Computed values

| formula | system | theory | remark | result |
|---|---|---|---|---|
| Si0.5Ge0.5(100)-(2×1), with one F on each dimer atom | etch step F2(g) → F (on a further Ge) + F (on its neighbour Ge and a further Ge), with the surface's Ge-Ge parted (the first reaction of F2 near the Si-Ge back bond of (*Ge)2SiF2; once the site has reacted with 1 F2), near the site: one Ge atom starts bonded to Si at 2.37, Ge at 2.43, Ge at 2.44, Ge at 2.44 Å, 1.22 nm² cell | transition-state theory on HSE06-D3(BJ)//r2SCAN+rVV10 | r2SCAN+rVV10 missed its lab check on barriers; another bond may react more easily; one random arrangement of the alloy | base-10 logarithm of the forward rate per unoccupied site in s⁻¹, from the gas at 1 Torr, 25 °C 2.0; base-10 logarithm of the forward rate per unoccupied site in s⁻¹, from the gas at 1 Torr, 250 °C 2.6; base-10 logarithm of the forward rate per unoccupied site in s⁻¹, from the gas at 1 Torr, 600 °C 3.0 |
| fluorinated α-Al2O3(0001), with 15.3 F per nm² | ligand transfer F* + AlCl2(CH3) → Cl* + AlFCl(CH3), which hands Cl to a top Al atom (originally bonded to 3 O and 3 F), 1.37 nm² cell | transition-state theory on rev-vdW-DF2//r2SCAN+rVV10 | r2SCAN+rVV10 missed its lab check on barriers; a surface atom is also pulled from its site; the products lie above the transition state | base-10 logarithm of the forward rate per unoccupied site in s⁻¹, from the gas at 1 Torr, 150 °C -13.8; base-10 logarithm of the forward rate per unoccupied site in s⁻¹, from the gas at 1 Torr, 250 °C -11.1; base-10 logarithm of the forward rate per unoccupied site in s⁻¹, from the gas at 1 Torr, 350 °C -9.2; common logarithm of the elementary-step rate constant in s⁻¹ at 150 °C, referenced to the adsorbed state -5.1; common logarithm of the elementary-step rate constant in s⁻¹ at 250 °C, referenced to the adsorbed state -1.8; common logarithm of the elementary-step rate constant in s⁻¹ at 350 °C, referenced to the adsorbed state 0.4 |
| β-Si3N4(0001) surface with 6.0 OH/nm² and 6.0 NH/nm² | reaction O-H* + InMe3 → O-InMe2* + CH4 (first ligand exchange), 1.50 nm² cell | transition-state theory on HSE06-D3(BJ)//r2SCAN+rVV10 | r2SCAN+rVV10 missed its lab check on barriers | log10 of the gas-surface reaction rate per available site (s⁻¹) at a reactant partial pressure of 1 Torr and 100 °C 4.2; log10 of the gas-surface reaction rate per available site (s⁻¹) at a reactant partial pressure of 1 Torr and 200 °C 3.5; log10 of the gas-surface reaction rate per available site (s⁻¹) at a reactant partial pressure of 1 Torr and 300 °C 3.1; log10 of the gas-surface reaction rate per available site (s⁻¹) at a reactant partial pressure of 1 Torr and 400 °C 2.8; decadic logarithm of the unimolecular rate constant (s⁻¹) for reaction of the adsorbed complex at 100 °C 5.9; decadic logarithm of the unimolecular rate constant (s⁻¹) for reaction of the adsorbed complex at 200 °C 7.5 |
| hydroxylated bixbyite In2O3(111) surface with a bridging OH density of 3.4 nm⁻² | reaction O-Sn(tBu)(NMe2)2* + H2O → O-Sn(tBu)(NMe2)(OH)* + HNMe2 (co-reactant's ligand exchange; following O-H* + Sn(tBu)(NMe2)3 → O-Sn(tBu)(NMe2)2* + HNMe2; the grafted Sn is bonded to one O of the surface), 1.78 nm² cell | transition-state theory on ωB97M-V//r2SCAN+rVV10 | r2SCAN+rVV10 missed its lab check on barriers; a higher saddle may lie on the way | log10 of the rate in s⁻¹ per unoccupied site for gas-phase reactant at 1 Torr crossing the barrier at 100 °C -4.3; log10 of the rate in s⁻¹ per unoccupied site for gas-phase reactant at 1 Torr crossing the barrier at 200 °C -3.0; log10 of the rate in s⁻¹ per unoccupied site for gas-phase reactant at 1 Torr crossing the barrier at 300 °C -2.0; log10 of the rate in s⁻¹ per unoccupied site for gas-phase reactant at 1 Torr crossing the barrier at 400 °C -1.4; log k (base 10, s⁻¹) referenced to the adsorbed state, T = 100 °C -3.3; log k (base 10, s⁻¹) referenced to the adsorbed state, T = 200 °C 0.0 |
| SiO2(101) surface (α-cristobalite) bearing 4.9 OH/nm² as single silanols | reaction O-ZnMe* + H → O-Zn(CH2)* + H2 (hydrogen abstraction by a radical; following O-H* + ZnMe2 → O-ZnMe* + CH4; the grafted Zn is bonded to one O of the surface), 1.63 nm² cell | transition-state theory on rev-vdW-DF2//r2SCAN+rVV10 | not checked against measurements | log10 of the rate in s⁻¹ per unoccupied site for gas-phase reactant at 1 Torr crossing the barrier at 100 °C 4.4; log10 of the rate in s⁻¹ per unoccupied site for gas-phase reactant at 1 Torr crossing the barrier at 200 °C 4.4; log10 of the rate in s⁻¹ per unoccupied site for gas-phase reactant at 1 Torr crossing the barrier at 300 °C 4.4; log10 of the rate in s⁻¹ per unoccupied site for gas-phase reactant at 1 Torr crossing the barrier at 400 °C 4.5 |
| Ge(110), with one H on each top Ge atom | etch step (*Ge)(*GeH)Ge(OH)2 + HF(g) → (*Ge)GeF(OH)2 + *GeH2 (HF breaking the Ge-Ge chain bond; once the site has reacted with 1 H2O), 1.36 nm² cell | transition-state theory on HSE06-D3(BJ)//r2SCAN+rVV10 | r2SCAN+rVV10 missed its lab check on barriers; a higher saddle may lie on the way | log10 of the forward rate per vacant site (s⁻¹) from the gas at a reactant partial pressure of 1 Torr and 25 °C -18.7; log10 of the forward rate per vacant site (s⁻¹) from the gas at a reactant partial pressure of 1 Torr and 250 °C -9.5; log10 of the forward rate per vacant site (s⁻¹) from the gas at a reactant partial pressure of 1 Torr and 600 °C -4.5; decadic logarithm of the barrier-crossing rate constant in s⁻¹ from the adsorbed state at 25 °C -17.9; decadic logarithm of the barrier-crossing rate constant in s⁻¹ from the adsorbed state at 250 °C -4.8; decadic logarithm of the barrier-crossing rate constant in s⁻¹ from the adsorbed state at 600 °C 2.2 |
| a-Ta2O5 slab with a surface OH concentration of 4.7 per nm² | reaction O-AlMe2* + H2O → O-AlMe(OH)* + CH4 (co-reactant's ligand exchange; following O-H* + AlMe3 → O-AlMe2* + CH4; the grafted Al is bonded to one O and one OH of the surface), 1.27 nm² cell | transition-state theory on rev-vdW-DF2//r2SCAN+rVV10 | r2SCAN+rVV10 missed its lab check on barriers; a lower path may exist; one patch of a glass that a learned potential made | log10 of the gas-surface reaction rate per available site (s⁻¹) at a reactant partial pressure of 1 Torr and 100 °C -0.9; log10 of the gas-surface reaction rate per available site (s⁻¹) at a reactant partial pressure of 1 Torr and 200 °C -0.5; log10 of the gas-surface reaction rate per available site (s⁻¹) at a reactant partial pressure of 1 Torr and 300 °C -0.2; log10 of the gas-surface reaction rate per available site (s⁻¹) at a reactant partial pressure of 1 Torr and 400 °C -0.1; decadic logarithm of the unimolecular rate constant (s⁻¹) for reaction of the adsorbed complex at 100 °C 0.1; decadic logarithm of the unimolecular rate constant (s⁻¹) for reaction of the adsorbed complex at 200 °C 2.6 |
| H-saturated diamond(110) | reaction SiH3(g) + H* → SiH4(g) (abstraction by a radical) at a surface C atom, 1.07 nm² cell | transition-state theory on HSE06-D3(BJ)//r2SCAN+rVV10 with a CCSD(T) cluster correction | r2SCAN+rVV10 missed its lab check on barriers | log10 of the rate in s⁻¹ per unoccupied site for gas-phase reactant at 1 Torr crossing the barrier at 700 °C 1.9; log10 of the rate in s⁻¹ per unoccupied site for gas-phase reactant at 1 Torr crossing the barrier at 900 °C 2.4; log10 of the rate in s⁻¹ per unoccupied site for gas-phase reactant at 1 Torr crossing the barrier at 1100 °C 2.8 |
| TiN(111), with a full layer of NH in the places of the next N | reaction N-H* + SiCl4 → N-SiCl3* + HCl (first ligand exchange), 0.93 nm² cell | transition-state theory on rev-vdW-DF2//r2SCAN+rVV10 | r2SCAN+rVV10 missed its lab check on barriers; a higher saddle may lie on the way | log10 of the rate in s⁻¹ per unoccupied site for gas-phase reactant at 1 Torr crossing the barrier at 100 °C -8.7; log10 of the rate in s⁻¹ per unoccupied site for gas-phase reactant at 1 Torr crossing the barrier at 200 °C -6.7; log10 of the rate in s⁻¹ per unoccupied site for gas-phase reactant at 1 Torr crossing the barrier at 300 °C -5.3; log10 of the rate in s⁻¹ per unoccupied site for gas-phase reactant at 1 Torr crossing the barrier at 400 °C -4.3; log k (base 10, s⁻¹) referenced to the adsorbed state, T = 100 °C -1.9; log k (base 10, s⁻¹) referenced to the adsorbed state, T = 200 °C 1.0 |
| otherwise hydrogen-terminated Si(001) 2x1 surface | reaction SiH2I2(g) → SiH2I* + I* (dissociative adsorption) at neighbouring atoms of two dimers in one row (bare Si and bare Si), 2.36 nm² cell | transition-state theory on rev-vdW-DF2//r2SCAN+rVV10 | r2SCAN+rVV10 missed its lab check on barriers; a barrierless path may exist | log10 of the rate in s⁻¹ per unoccupied site for gas-phase reactant at 1 Torr crossing the barrier at 600 °C 4.2; log10 of the rate in s⁻¹ per unoccupied site for gas-phase reactant at 1 Torr crossing the barrier at 800 °C 3.6; log10 of the rate in s⁻¹ per unoccupied site for gas-phase reactant at 1 Torr crossing the barrier at 1000 °C 3.2 |
| a-Si2N2O slab carrying 1.7 NH2, 3.4 OH and 3.4 NH per nm² of surface | etch step (*NH)(*O)Si(OH)2 + H2O(g) → (*O)Si(OH)3 + *NH2 (H2O breaking the Si-N back bond; once the site has reacted with 1 H2O), at the Si that starts bonded to O at 1.62, O at 1.63, O at 1.66 and N at 1.71 Å, whose 1.71 Å bond breaks, 1.18 nm² cell | transition-state theory on HSE06-D3(BJ)//r2SCAN+rVV10 | r2SCAN+rVV10 missed its lab check on barriers; its edge-sharing tetrahedra may be unusually reactive; one patch of a glass that a learned potential made; one site of one small amorphous model; the surface is metastable, as it has a lower form | log10 of the forward rate per vacant site (s⁻¹) from the gas at a reactant partial pressure of 1 Torr and 250 °C -12.0; log10 of the forward rate per vacant site (s⁻¹) from the gas at a reactant partial pressure of 1 Torr and 600 °C -6.3; decadic logarithm of the barrier-crossing rate constant in s⁻¹ from the adsorbed state at 25 °C -23.3; decadic logarithm of the barrier-crossing rate constant in s⁻¹ from the adsorbed state at 250 °C -8.1; decadic logarithm of the barrier-crossing rate constant in s⁻¹ from the adsorbed state at 600 °C 0.0 |
| bare GaAs(111)A(2×2) slab | reaction Si2H6(g) → SiH3* + SiH3* (dissociative adsorption; SiH3 goes to the Ga atom and SiH3 to the As atom) at two bonded surface atoms (bare Ga and bare As), 1.66 nm² cell | transition-state theory on ωB97M-V//r2SCAN+rVV10 | r2SCAN+rVV10 missed its lab check on barriers | log10 of the rate in s⁻¹ per unoccupied site for gas-phase reactant at 1 Torr crossing the barrier at 400 °C -8.4; log10 of the rate in s⁻¹ per unoccupied site for gas-phase reactant at 1 Torr crossing the barrier at 550 °C -6.6; log10 of the rate in s⁻¹ per unoccupied site for gas-phase reactant at 1 Torr crossing the barrier at 700 °C -5.3; log k (base 10, s⁻¹) referenced to the adsorbed state, T = 400 °C -1.3; log k (base 10, s⁻¹) referenced to the adsorbed state, T = 550 °C 1.1; log k (base 10, s⁻¹) referenced to the adsorbed state, T = 700 °C 2.7 |
| clean GaAs (110) facet | reaction AsH3(g) → AsH2* + H* (dissociative adsorption; AsH2 goes to the Ga atom and H to the N atom) at two bonded surface atoms (bare Ga and bare N), 1.35 nm² cell | transition-state theory on RPBE//r2SCAN+rVV10 | r2SCAN+rVV10 missed its lab check on barriers | log10 of the rate in s⁻¹ per unoccupied site for gas-phase reactant at 1 Torr crossing the barrier at 400 °C -2.6; log10 of the rate in s⁻¹ per unoccupied site for gas-phase reactant at 1 Torr crossing the barrier at 550 °C -1.5; log10 of the rate in s⁻¹ per unoccupied site for gas-phase reactant at 1 Torr crossing the barrier at 700 °C -0.8 |
| hydrogen-passivated germanium (001) surface with 2×1 periodicity | reaction SiHCl3(g) + H* → SiHCl2* + HCl(g) (exchange with a surface group; the molecule's Si atom gives one of its own H atoms to the leaving group, and takes the surface's) at a surface Sn atom next to Ge, 2.56 nm² cell | transition-state theory on ωB97M-V//r2SCAN+rVV10 with a CCSD(T) cluster correction | not checked against measurements | log10 of the rate in s⁻¹ per unoccupied site for gas-phase reactant at 1 Torr crossing the barrier at 300 °C -12.0; log10 of the rate in s⁻¹ per unoccupied site for gas-phase reactant at 1 Torr crossing the barrier at 400 °C -9.8; log10 of the rate in s⁻¹ per unoccupied site for gas-phase reactant at 1 Torr crossing the barrier at 500 °C -8.2; log10(k/s⁻¹) from an intermediate at 300 °C -4.0; log10(k/s⁻¹) from an intermediate at 400 °C -1.5; log10(k/s⁻¹) from an intermediate at 500 °C 0.4 |
| otherwise clean GaSb(110) surface | reaction AsH3(g) + CH3* → AsH2* + CH4(g) (exchange with a surface group; the molecule's H atom bonds to the surface group's C atom, and the rest of the molecule stays on the surface) at a surface Ga atom, a neighbouring Sb bears H, 1.58 nm² cell | transition-state theory on HSE06-D3(BJ)//r2SCAN+rVV10 | not checked against measurements | log10 of the rate in s⁻¹ per unoccupied site for gas-phase reactant at 1 Torr crossing the barrier at 400 °C -0.3; log10 of the rate in s⁻¹ per unoccupied site for gas-phase reactant at 1 Torr crossing the barrier at 550 °C 0.1; log10 of the rate in s⁻¹ per unoccupied site for gas-phase reactant at 1 Torr crossing the barrier at 700 °C 0.4; log k (base 10, s⁻¹) referenced to the adsorbed state, T = 400 °C 3.6; log k (base 10, s⁻¹) referenced to the adsorbed state, T = 550 °C 5.1; log k (base 10, s⁻¹) referenced to the adsorbed state, T = 700 °C 6.1 |
| hydroxylated monoclinic-phase ZrO2(001) at 7.5 bridging OH per nm² | reaction O-Ti(NMe2)3* + H2O → O-Ti(NMe2)2(OH)* + HNMe2 (co-reactant's ligand exchange; following O-H* + Ti(NMe2)4 → O-Ti(NMe2)3* + HNMe2; the grafted Ti is bonded to two O and one OH of the surface), 1.07 nm² cell | transition-state theory on r2SCAN+rVV10 | this method missed its lab check on barriers; a higher saddle may lie on the way; a lower path may exist; the barrier may be largely the molecule's release from another site | log10 of the gas-surface reaction rate per available site (s⁻¹) at a reactant partial pressure of 1 Torr and 200 °C -6.5; log10 of the gas-surface reaction rate per available site (s⁻¹) at a reactant partial pressure of 1 Torr and 300 °C -5.0; log10 of the gas-surface reaction rate per available site (s⁻¹) at a reactant partial pressure of 1 Torr and 400 °C -3.9; decadic logarithm of the unimolecular rate constant (s⁻¹) for reaction of the adsorbed complex at 100 °C -9.3; decadic logarithm of the unimolecular rate constant (s⁻¹) for reaction of the adsorbed complex at 200 °C -4.6; decadic logarithm of the unimolecular rate constant (s⁻¹) for reaction of the adsorbed complex at 300 °C -1.5 |
| AlN(10-10), with one NH2 on each top Al and one H on each top N | reaction N-H* + SiCl4 → N-SiCl3* + HCl (first ligand exchange), 0.93 nm² cell | transition-state theory on RPBE//r2SCAN+rVV10 | r2SCAN+rVV10 missed its lab check on barriers; the saddle may be that of another motion | log10 of the rate in s⁻¹ per unoccupied site for gas-phase reactant at 1 Torr crossing the barrier at 100 °C -15.2; log10 of the rate in s⁻¹ per unoccupied site for gas-phase reactant at 1 Torr crossing the barrier at 200 °C -12.1; log10 of the rate in s⁻¹ per unoccupied site for gas-phase reactant at 1 Torr crossing the barrier at 300 °C -10.1; log10 of the rate in s⁻¹ per unoccupied site for gas-phase reactant at 1 Torr crossing the barrier at 400 °C -8.6 |
| clean (11-20) GaN | reaction PH3(g) → PH2* + H* (dissociative adsorption; PH2 goes to the Ga atom and H to the N atom) at two bonded surface atoms (bare Ga and bare N), 1.14 nm² cell | transition-state theory on rev-vdW-DF2//r2SCAN+rVV10 | r2SCAN+rVV10 missed its lab check on barriers | log10 of the gas-surface reaction rate per available site (s⁻¹) at a reactant partial pressure of 1 Torr and 700 °C 1.6; log10 of the gas-surface reaction rate per available site (s⁻¹) at a reactant partial pressure of 1 Torr and 900 °C 1.9; log10 of the gas-surface reaction rate per available site (s⁻¹) at a reactant partial pressure of 1 Torr and 1100 °C 2.2; decadic logarithm of the unimolecular rate constant (s⁻¹) for reaction of the adsorbed complex at 700 °C 7.7; decadic logarithm of the unimolecular rate constant (s⁻¹) for reaction of the adsorbed complex at 900 °C 8.6; decadic logarithm of the unimolecular rate constant (s⁻¹) for reaction of the adsorbed complex at 1100 °C 9.3 |
| 4H-SiC(000-1) slab whose top-layer C atoms are each capped with a single H | etch step (*Si)3CH + NF2(g) → (*Si)3C• + NHF2(g) (NF2• taking H), 0.98 nm² cell | transition-state theory on r2SCAN+rVV10 | this method missed its lab check on barriers; on the hexagonally stacked one of this polytype's two terraces; semilocal DFT tends to lower or remove radicals' barriers; the products lie above the transition state | log10 of the forward rate per vacant site (s⁻¹) from the gas at a reactant partial pressure of 1 Torr and 25 °C -7.8; log10 of the forward rate per vacant site (s⁻¹) from the gas at a reactant partial pressure of 1 Torr and 250 °C -3.3; log10 of the forward rate per vacant site (s⁻¹) from the gas at a reactant partial pressure of 1 Torr and 600 °C -0.7; decadic logarithm of the barrier-crossing rate constant in s⁻¹ from the adsorbed state at 25 °C -0.2; decadic logarithm of the barrier-crossing rate constant in s⁻¹ from the adsorbed state at 250 °C 4.8 |
| hydroxylated β-Ga2O3(010), with 5.8 terminal OH and 5.8 bridging OH per nm² | reaction O-H* + SnCl4 → O-SnCl3* + HCl (first ligand exchange), 1.37 nm² cell | transition-state theory on RPBE//r2SCAN+rVV10 | r2SCAN+rVV10 missed its lab check on barriers | log10 of the rate in s⁻¹ per unoccupied site for gas-phase reactant at 1 Torr crossing the barrier at 300 °C -10.3; log10 of the rate in s⁻¹ per unoccupied site for gas-phase reactant at 1 Torr crossing the barrier at 400 °C -8.9; log k (base 10, s⁻¹) referenced to the adsorbed state, T = 100 °C -4.1; log k (base 10, s⁻¹) referenced to the adsorbed state, T = 200 °C -0.6 |
| unpassivated Ag(111) surface | reaction NH3 → NH2* + H* (dissociative adsorption), 1.15 nm² cell | transition-state theory on rev-vdW-DF2//r2SCAN+rVV10 | r2SCAN+rVV10 missed its lab check on barriers | log10 of the rate in s⁻¹ per unoccupied site for gas-phase reactant at 1 Torr crossing the barrier at 100 °C -17.6; log10 of the rate in s⁻¹ per unoccupied site for gas-phase reactant at 1 Torr crossing the barrier at 200 °C -13.3; log10 of the rate in s⁻¹ per unoccupied site for gas-phase reactant at 1 Torr crossing the barrier at 300 °C -10.4; log10 of the rate in s⁻¹ per unoccupied site for gas-phase reactant at 1 Torr crossing the barrier at 400 °C -8.3; log k (base 10, s⁻¹) referenced to the adsorbed state, T = 100 °C -14.1; log k (base 10, s⁻¹) referenced to the adsorbed state, T = 200 °C -8.6 |
| β-ZrF4(100) with one additional formula unit of ZrF4 | ligand transfer F* + SiCl4 → Cl* + SiFCl3, which hands Cl to the added Zr atom (originally bonded to 6 F; already with 1 Cl in place of as many F), 1.54 nm² cell | transition-state theory on r2SCAN+rVV10 | this method missed its lab check on barriers | base-10 logarithm of the forward rate per unoccupied site in s⁻¹, from the gas at 1 Torr, 150 °C -2.5; base-10 logarithm of the forward rate per unoccupied site in s⁻¹, from the gas at 1 Torr, 250 °C -2.0; base-10 logarithm of the forward rate per unoccupied site in s⁻¹, from the gas at 1 Torr, 350 °C -1.7; common logarithm of the elementary-step rate constant in s⁻¹ at 150 °C, referenced to the adsorbed state 2.5; common logarithm of the elementary-step rate constant in s⁻¹ at 250 °C, referenced to the adsorbed state 4.2; common logarithm of the elementary-step rate constant in s⁻¹ at 350 °C, referenced to the adsorbed state 5.3 |
| unmodified (001) face of monoclinic-phase HfO2 | etch step CF3I(g) → CF3 (on 1 O) + I (on 2 Hf), with the surface's O-Hf and Hf-O formed, and O-Hf and Hf-O parted (CF3I breaking its C-I bond), 1.06 nm² cell | transition-state theory on RPBE//r2SCAN+rVV10 | not checked against measurements; the surface is metastable, as it has a lower form | base-10 logarithm of the forward rate per unoccupied site in s⁻¹, from the gas at 1 Torr, 25 °C -35.0; base-10 logarithm of the forward rate per unoccupied site in s⁻¹, from the gas at 1 Torr, 250 °C -19.6; base-10 logarithm of the forward rate per unoccupied site in s⁻¹, from the gas at 1 Torr, 600 °C -11.2 |
| bare (110) surface of rutile TiO2 | ligand transfer O* + COF2 → O-COF* + F*, which hands F to a top Ti atom (originally bonded to 5 O), 1.15 nm² cell | transition-state theory on HSE06-D3(BJ)//r2SCAN+rVV10 | not checked against measurements; sensitive to the slab's thickness | base-10 logarithm of the forward rate per unoccupied site in s⁻¹, from the gas at 1 Torr, 250 °C 1.0; base-10 logarithm of the forward rate per unoccupied site in s⁻¹, from the gas at 1 Torr, 350 °C 0.7; common logarithm of the elementary-step rate constant in s⁻¹ at 150 °C, referenced to the adsorbed state 1.0; common logarithm of the elementary-step rate constant in s⁻¹ at 250 °C, referenced to the adsorbed state 3.2; common logarithm of the elementary-step rate constant in s⁻¹ at 350 °C, referenced to the adsorbed state 4.7 |